DFT results

crystal & symmetry & method & D$_{calc}$ [g/cm^3] & mean nearest-neighbour (NN) spacing [Å] & unit cell dimension a [Å] & cell length b [Å] & lattice constant c [Å] & mean distance d$_{avg}$ of the 5 nearest atoms from the Ru site [Å] \\
\hline
Sr2ZrRuO6 & Pmm2 & DFT-PBE & 5.676 & 2.176 & 4.083 & 8.135 & 4.083 & 2.015 \\